Computed values

With r²SCAN, we obtain for the gadolinium nickelate (100) surface (#62) (2 O termination above Gd) an outer atoms move out from slab middle (O) of -0.19 Å.

With r²SCAN, we obtain for the RhSnS (010) surface (#14) (SnS termination above Rh) an outer atoms move out from slab middle (S) of -0.07 Å and an outer atoms move out from slab middle (Sn) of 0.07 Å.

Calculations on the Ba2FeNi2N2 (001) surface (#64) (a half layer of Fe termination above Ba) with r²SCAN yield an outer atoms move out from slab middle (Fe) of -0.22 Å.

With r²SCAN, we obtain for the Sc11Si10 (110) surface (#139) (a half layer of Si termination above 2 Si and ScSi2) an outer atoms move out from slab middle (Si) of -0.02 Å.

With r2SCAN+rVV10, we obtain for the LaY5Sb6 (131) surface (#12) (LaY5Sb6 termination above LaY5Sb6) an outer atoms move out from slab middle (Sb) of 0.10 Å, an outer atoms move out from slab middle (Y) of -0.15 Å and an outer atoms move out from slab middle (La) of 0.01 Å.

Calculations on the barium antimonate (10-10) surface (#162) (a half layer of BaO2 termination above Sb) with r²SCAN yield an outer atoms move out from slab middle (O) of 0.00 Å and an outer atoms move out from slab middle (Ba) of -0.10 Å.

With r²SCAN, we obtain for the (10-12) surface of LaCuO2 (P63/mmc) (ending in half a plane of O over half a plane of O and CuO) an outer atoms move out from slab middle (O) of -0.45 Å.

Calculations on the (10-1) surface of pseudowollastonite-type SrGeO3 (C2/c) (ending in O over Sr) with r²SCAN yield an outer atoms move out from slab middle (O) of -0.11 Å.

With r²SCAN, we obtain for the Ba3Ga10GeO20 (010) surface (#12) (2 O termination above 2 Ga) an outer atoms move out from slab middle (O) of 0.06 Å.

Calculations on the C8H8Cu2N8 (10-2) surface (#14) (N (out of CNH) termination above CH (out of CNH) and H) with r2SCAN+rVV10 yield an outer atoms move out from slab middle (N) of -0.22 Å.

Calculations on the Ca122 (001) surface (#139) (a half layer of Ca termination above As) with r²SCAN yield an outer atoms move out from slab middle (Ca) of -0.64 Å.

With r²SCAN, we obtain for the Y2RhSi3 (10-11) surface (#194) (3 Si termination above Rh and 4 Y) an outer atoms move out from slab middle (Si) of -0.04 Å.

Calculations on the Zn3BeO4 (010) surface (#31) (O termination above Zn) with r²SCAN yield an outer atoms move out from slab middle (O) of -0.06 Å.

With r²SCAN, we obtain for the La4Pt2Bi (001) surface (#63) (a half layer of LaBi termination above La) an outer atoms move out from slab middle (La) of -0.06 Å and an outer atoms move out from slab middle (Bi) of -0.32 Å.

Calculations on the C18H20N4NiO6 (-111) surface (#2) (2 H termination above 2 H and HO) with r2SCAN+rVV10 yield an outer atoms move out from slab middle (H) of 0.03 Å.

With r²SCAN, we obtain for the SrRu2O6 (0001) surface (#193) (a half layer of Sr termination above 3 O) an outer atoms move out from slab middle (Sr) of -0.51 Å.